{"formula": "monoclinic YGaSe2", "sg": "Pm", "xc": "r2SCAN", "E_f [eV/atom]": -1.46}
{"formula": "cubic Rb2SCl6", "sg": "Fm-3m", "xc": "HSE06", "calculated smallest valence-to-conduction band gap at the same k-point [eV]": 3.091}
{"formula": "CaO", "sg": "P63/mmc", "case": "+1.5% biaxial strain in the (0001) plane", "xc": "PBEsol", "static dielectric constant": 15.0, "experiment": "unstrained CaO (Fm-3m): static permittivity = 11.8 (ceramic, at 1 MHz)"}
{"formula": "monoclinic TaWAl2", "sg": "Pm", "xc": "HSE06", "transverse acoustic velocity vT in polycrystalline form [km s⁻¹]": 2.836, "Debye temperature from elastic wave velocities [K]": 375.3}
{"formula": "tetragonal AuAg4", "sg": "I4/m", "case": "at 5 GPa", "xc": "HSE06", "remark": "without LO-TO splitting", "highest phonon wavenumber at q = 0 (without LO–TO splitting) [cm-1]": 160}
{"formula": "hexagonal Zr5NbN6", "sg": "P-6m2", "xc": "PBEsol", "N(E) within ~0.4 eV of EF [states/eV per atom]": 0.297, "isotropic shear modulus μ (Hill approximation) [GPa]": 163.2, "E_Hill [GPa]": 408.8, "elastic stiffness coefficient c11 [GPa]": 514.9, "elastic stiffness coefficient c12 [GPa]": 153.7, "elastic stiffness coefficient c13 [GPa]": 146.3}
{"formula": "tetragonal HfMnRu2", "sg": "P4/mmm", "xc": "MACE-MPA-0 (machine-learned potential)", "remark": "without LO-TO splitting", "highest phonon wavenumber at q = 0 (without LO–TO splitting) [cm-1]": 222}
{"formula": "tetragonal Ti2MnTl", "sg": "P4/mmm", "xc": "r2SCAN", "average volume per atom [A^3/atom]": 16.4}